{"compound": "Na6NiO4", "space_group": "Cc, #9", "method": "r2SCAN+U", "volume per atom [Å^3/atom]": 13.0}
{"compound": "Ba5As2O2", "space_group": "Ima2", "method": "r2SCAN+rVV10 shifted to the HSE06 gap", "refractive index n along [100] at λ = 589 nm": 2.97, "b-axis refractive index at 589 nm": 3.45, "n (E ∥ c, λ = 589 nm)": 3.24}